| crystal | system | functional | remark | result |
|---|---|---|---|---|
| polar Pca2₁ ZrO<sub>2</sub> containing Lu on 12.5% of cation sites together with compensating O-site vacancies on 3.12% of O sites | zero stress, single Zr<sub>28</sub>Lu<sub>4</sub>O<sub>62</sub> SQS, single domain, axis 1 ∥ long axis, axis 3 ∥ P (fluorite reference) | LDA | not checked against measurements; the polar phase is strongly distorted; the atoms moved further after the cell was relaxed, which leaves some stress | elastic stiffness coefficient c11 (Voigt notation) 302 GPa; elastic stiffness coefficient c22 (Voigt notation) 402 GPa; elastic stiffness coefficient c33 (Voigt notation) 370 GPa; elastic stiffness coefficient c23 (Voigt notation) 143 GPa; elastic stiffness coefficient c13 (Voigt notation) 90 GPa; elastic stiffness coefficient c12 (Voigt notation) 156 GPa |
| wurtzite-type GaN with zinc substituted on 25% and silicon on 25% of the cation sites | single-domain, fully relaxed Ga<sub>24</sub>Zn<sub>12</sub>Si<sub>12</sub>N<sub>48</sub> supercell, one special quasi-random structure | LDA | not checked against measurements | elastic stiffness coefficient c11 (Voigt notation) 358 GPa; elastic stiffness coefficient c12 (Voigt notation) 138 GPa; elastic stiffness coefficient c13 (Voigt notation) 108 GPa; elastic stiffness coefficient c33 (Voigt notation) 408 GPa; elastic stiffness coefficient c44 (Voigt notation) 94 GPa |
| wurtzite ZnO | stress-free, single domain | HSE | - | elastic stiffness coefficient c11 (Voigt notation) 213 GPa; elastic stiffness coefficient c12 (Voigt notation) 121 GPa; elastic stiffness coefficient c13 (Voigt notation) 105 GPa; elastic stiffness coefficient c33 (Voigt notation) 219 GPa; elastic stiffness coefficient c44 (Voigt notation) 43 GPa |
| wurtzite AlN with Zn on 8.33% of the cation sites and Ti on 8.33% of the cation sites | (0001) film at +3% biaxial strain, one quasi-random Al40Zn4Ti4N48 cell, single domain | GGA-PBEsol | not checked against measurements | elastic stiffness coefficient c11 (Voigt notation) 306 GPa; elastic stiffness coefficient c12 (Voigt notation) 106 GPa; elastic stiffness coefficient c13 (Voigt notation) 112 GPa; elastic stiffness coefficient c33 (Voigt notation) 215 GPa; elastic stiffness coefficient c44 (Voigt notation) 111 GPa |
| wurtzite Ga0.75Sc0.25N with In on 16.7% of the cation sites | stress-free, one quasi-random Ga28Sc12In8N48 cell, single domain | LDA | not checked against measurements | elastic stiffness coefficient c11 (Voigt notation) 280 GPa; elastic stiffness coefficient c12 (Voigt notation) 139 GPa; elastic stiffness coefficient c13 (Voigt notation) 123 GPa; elastic stiffness coefficient c33 (Voigt notation) 250 GPa; elastic stiffness coefficient c44 (Voigt notation) 71 GPa |
| wurtzite GaN with Zn on 12.5% of the cation sites and Zr on 12.5% of the cation sites | stress-free, one quasi-random Ga36Zn6Zr6N48 cell, single domain | LDA | not checked against measurements | elastic stiffness coefficient c11 (Voigt notation) 312 GPa; elastic stiffness coefficient c12 (Voigt notation) 143 GPa; elastic stiffness coefficient c13 (Voigt notation) 120 GPa; elastic stiffness coefficient c33 (Voigt notation) 280 GPa; elastic stiffness coefficient c44 (Voigt notation) 78 GPa |
| polar orthorhombic HfO<sub>2</sub> (space group 29) with a cation-site Ce fraction of 3.12% | zero stress, single Hf<sub>31</sub>CeO<sub>64</sub> SQS, single domain, axis 1 ∥ long axis, axis 3 ∥ P (fluorite reference) | LDA | not checked against measurements | elastic stiffness coefficient c11 (Voigt notation) 424 GPa; elastic stiffness coefficient c22 (Voigt notation) 415 GPa; elastic stiffness coefficient c33 (Voigt notation) 398 GPa; elastic stiffness coefficient c23 (Voigt notation) 142 GPa; elastic stiffness coefficient c13 (Voigt notation) 136 GPa; elastic stiffness coefficient c12 (Voigt notation) 173 GPa |
| wurtzite Al<sub>0.83</sub>Sc<sub>0.17</sub>N alloyed with Gd at 2.08% of the cation sites | single-domain, fully relaxed Al<sub>39</sub>Sc<sub>8</sub>GdN<sub>48</sub> supercell, one special quasi-random structure | LDA | not checked against measurements | elastic stiffness coefficient c11 (Voigt notation) 334 GPa; elastic stiffness coefficient c12 (Voigt notation) 149 GPa; elastic stiffness coefficient c13 (Voigt notation) 132 GPa; elastic stiffness coefficient c33 (Voigt notation) 265 GPa; elastic stiffness coefficient c44 (Voigt notation) 99 GPa |
| wurtzite Al<sub>0.67</sub>Sc<sub>0.33</sub>N alloyed with Y at 8.33% of the cation sites | single-domain, fully relaxed Al<sub>28</sub>Sc<sub>16</sub>Y<sub>4</sub>N<sub>48</sub> supercell, one special quasi-random structure | GGA-PBEsol | not checked against measurements | elastic stiffness coefficient c11 (Voigt notation) 265 GPa; elastic stiffness coefficient c12 (Voigt notation) 147 GPa; elastic stiffness coefficient c13 (Voigt notation) 131 GPa; elastic stiffness coefficient c33 (Voigt notation) 172 GPa; elastic stiffness coefficient c44 (Voigt notation) 92 GPa |
| wurtzite Al0.67Sc0.33N with La on 8.33% of the cation sites | (0001) film at +2% biaxial strain, one quasi-random Al28Sc16La4N48 cell, single domain | r2SCAN+rVV10 | not checked against measurements | elastic stiffness coefficient c11 (Voigt notation) 240 GPa; elastic stiffness coefficient c12 (Voigt notation) 127 GPa; elastic stiffness coefficient c13 (Voigt notation) 122 GPa; elastic stiffness coefficient c33 (Voigt notation) 179 GPa; elastic stiffness coefficient c44 (Voigt notation) 92 GPa |
| wurtzite AlN with Zn on 8.33% of the cation sites and Si on 8.33% of the cation sites | (0001) film at 0% biaxial strain, one quasi-random Al40Zn4Si4N48 cell, single domain | r2SCAN+rVV10 | not checked against measurements | elastic stiffness coefficient c11 (Voigt notation) 396 GPa; elastic stiffness coefficient c12 (Voigt notation) 139 GPa; elastic stiffness coefficient c13 (Voigt notation) 108 GPa; elastic stiffness coefficient c33 (Voigt notation) 381 GPa; elastic stiffness coefficient c44 (Voigt notation) 116 GPa |
| polar orthorhombic (Pca21) HfO2 with Ta on 6.25% of the cation sites and N on 3.12% of the anion sites | stress-free, one quasi-random Hf30Ta2O62N2 cell, single domain, axis 1 the long one and 3 along the polarization as counted from fluorite | HSE | not checked against measurements | elastic stiffness coefficient c11 (Voigt notation) 373 GPa; elastic stiffness coefficient c22 (Voigt notation) 425 GPa; elastic stiffness coefficient c33 (Voigt notation) 423 GPa; elastic stiffness coefficient c23 (Voigt notation) 135 GPa; elastic stiffness coefficient c13 (Voigt notation) 104 GPa; elastic stiffness coefficient c12 (Voigt notation) 138 GPa |
| Sc,Ta-codoped polar orthorhombic Hf<sub>0.5</sub>Zr<sub>0.5</sub>O<sub>2</sub> (Pca2₁) with 3.12% Sc and 3.12% Ta on the cation sites | zero stress, single Hf<sub>15</sub>Zr<sub>15</sub>ScTaO<sub>64</sub> SQS, single domain, axis 1 ∥ long axis, axis 3 ∥ P (fluorite reference) | r²SCAN | not checked against measurements | elastic stiffness coefficient c11 (Voigt notation) 363 GPa; elastic stiffness coefficient c22 (Voigt notation) 400 GPa; elastic stiffness coefficient c33 (Voigt notation) 392 GPa; elastic stiffness coefficient c23 (Voigt notation) 129 GPa; elastic stiffness coefficient c13 (Voigt notation) 104 GPa; elastic stiffness coefficient c12 (Voigt notation) 138 GPa |
| wurtzite Al<sub>0.75</sub>Sc<sub>0.25</sub>N co-doped with Si on 2.08% of cation sites and C on 2.08% of anion sites | single-domain, fully relaxed Al<sub>35</sub>Sc<sub>12</sub>SiCN<sub>47</sub> supercell, one special quasi-random structure | r²SCAN | not checked against measurements | elastic stiffness coefficient c11 (Voigt notation) 332 GPa; elastic stiffness coefficient c12 (Voigt notation) 147 GPa; elastic stiffness coefficient c13 (Voigt notation) 126 GPa; elastic stiffness coefficient c33 (Voigt notation) 248 GPa; elastic stiffness coefficient c44 (Voigt notation) 107 GPa |
| wurtzite GaN alloyed with Sc at 25% of the cation sites | (0001) film, equibiaxial strain +3%, one SQS realization (Ga<sub>36</sub>Sc<sub>12</sub>N<sub>48</sub>), single polarization domain | LDA | not checked against measurements | elastic stiffness coefficient c11 (Voigt notation) 271 GPa; elastic stiffness coefficient c12 (Voigt notation) 117 GPa; elastic stiffness coefficient c13 (Voigt notation) 112 GPa; elastic stiffness coefficient c33 (Voigt notation) 207 GPa; elastic stiffness coefficient c44 (Voigt notation) 91 GPa |
| polar Pca2₁ Hf<sub>0.5</sub>Zr<sub>0.5</sub>O<sub>2</sub> containing Sm on 12.5% of cation sites together with compensating O-site vacancies on 3.12% of O sites | zero stress, single Hf<sub>14</sub>Zr<sub>14</sub>Sm<sub>4</sub>O<sub>62</sub> SQS, single domain, axis 1 ∥ long axis, axis 3 ∥ P (fluorite reference) | GGA-PBEsol | not checked against measurements; the polar phase is strongly distorted | elastic stiffness coefficient c11 (Voigt notation) 318 GPa; elastic stiffness coefficient c22 (Voigt notation) 393 GPa; elastic stiffness coefficient c33 (Voigt notation) 370 GPa; elastic stiffness coefficient c23 (Voigt notation) 136 GPa; elastic stiffness coefficient c13 (Voigt notation) 96 GPa; elastic stiffness coefficient c12 (Voigt notation) 126 GPa |
| polar Pca2₁ ZrO<sub>2</sub> containing Mg on 6.25% of cation sites together with compensating O-site vacancies on 3.12% of O sites | zero stress, single Zr<sub>30</sub>Mg<sub>2</sub>O<sub>62</sub> SQS, single domain, axis 1 ∥ long axis, axis 3 ∥ P (fluorite reference) | GGA-PBEsol | not checked against measurements | elastic stiffness coefficient c11 (Voigt notation) 315 GPa; elastic stiffness coefficient c22 (Voigt notation) 361 GPa; elastic stiffness coefficient c33 (Voigt notation) 365 GPa; elastic stiffness coefficient c23 (Voigt notation) 126 GPa; elastic stiffness coefficient c13 (Voigt notation) 99 GPa; elastic stiffness coefficient c12 (Voigt notation) 132 GPa |
| wurtzite GaN with B on 8.33% of the cation sites | (0001) film at 0% biaxial strain, one quasi-random Ga44B4N48 cell, single domain | r2SCAN+rVV10 | not checked against measurements | elastic stiffness coefficient c11 (Voigt notation) 385 GPa; elastic stiffness coefficient c12 (Voigt notation) 140 GPa; elastic stiffness coefficient c13 (Voigt notation) 103 GPa; elastic stiffness coefficient c33 (Voigt notation) 417 GPa; elastic stiffness coefficient c44 (Voigt notation) 104 GPa |
| polar orthorhombic (Pca21) HfO2 with Sc on 12.5% of the cation sites and compensating vacancies on 3.12% of the O sites | stress-free, one quasi-random Hf28Sc4O62 cell, single domain, axis 1 the long one and 3 along the polarization as counted from fluorite | GGA-PBEsol | not checked against measurements | elastic stiffness coefficient c11 (Voigt notation) 364 GPa; elastic stiffness coefficient c22 (Voigt notation) 379 GPa; elastic stiffness coefficient c33 (Voigt notation) 379 GPa; elastic stiffness coefficient c23 (Voigt notation) 128 GPa; elastic stiffness coefficient c13 (Voigt notation) 113 GPa; elastic stiffness coefficient c12 (Voigt notation) 145 GPa |
| anion-substituted WZ ZnO ([S] = 2.08% of anions) | no applied stress or strain, Zn<sub>48</sub>O<sub>47</sub>S cell, mono-domain | GGA-PBEsol | not checked against measurements | elastic stiffness coefficient c11 (Voigt notation) 200 GPa; elastic stiffness coefficient c12 (Voigt notation) 122 GPa; elastic stiffness coefficient c13 (Voigt notation) 107 GPa; elastic stiffness coefficient c33 (Voigt notation) 214 GPa; elastic stiffness coefficient c44 (Voigt notation) 36 GPa |
| polar orthorhombic HfO<sub>2</sub> with both Si substitution (3.12% of cation sites) and uncompensated O-site vacancies (1.56% of O sites) | zero stress, single Hf<sub>31</sub>SiO<sub>63</sub> SQS, single domain, axis 1 ∥ long axis, axis 3 ∥ P (fluorite reference) | r2SCAN+rVV10 | not checked against measurements | elastic stiffness coefficient c11 (Voigt notation) 385 GPa; elastic stiffness coefficient c22 (Voigt notation) 406 GPa; elastic stiffness coefficient c33 (Voigt notation) 393 GPa; elastic stiffness coefficient c23 (Voigt notation) 136 GPa; elastic stiffness coefficient c13 (Voigt notation) 114 GPa; elastic stiffness coefficient c12 (Voigt notation) 151 GPa |
| wurtzite AlN with Er on 4.17% of the cation sites | stress-free, one quasi-random Al46Er2N48 cell, single domain | r2SCAN+rVV10 | not checked against measurements | elastic stiffness coefficient c11 (Voigt notation) 384 GPa; elastic stiffness coefficient c12 (Voigt notation) 140 GPa; elastic stiffness coefficient c13 (Voigt notation) 112 GPa; elastic stiffness coefficient c33 (Voigt notation) 357 GPa; elastic stiffness coefficient c44 (Voigt notation) 115 GPa |
| layer-ordered wurtzite AlN with Sc on 41.7% of cation sites, filling one basal plane after the next adjacent one | no applied stress or strain, Al<sub>28</sub>Sc<sub>20</sub>N<sub>48</sub> cell, mono-domain | GGA-PBEsol | - | elastic stiffness coefficient c11 (Voigt notation) 281 GPa; elastic stiffness coefficient c12 (Voigt notation) 125 GPa; elastic stiffness coefficient c13 (Voigt notation) 130 GPa; elastic stiffness coefficient c33 (Voigt notation) 216 GPa; elastic stiffness coefficient c44 (Voigt notation) 71 GPa |
| wurtzite Al0.75Sc0.25N with Mg on 8.33% of the cation sites and Hf on 8.33% of the cation sites | stress-free, one quasi-random Al28Sc12Hf4Mg4N48 cell, single domain | r2SCAN+rVV10 | not checked against measurements | elastic stiffness coefficient c11 (Voigt notation) 296 GPa; elastic stiffness coefficient c12 (Voigt notation) 147 GPa; elastic stiffness coefficient c13 (Voigt notation) 134 GPa; elastic stiffness coefficient c33 (Voigt notation) 190 GPa; elastic stiffness coefficient c44 (Voigt notation) 100 GPa |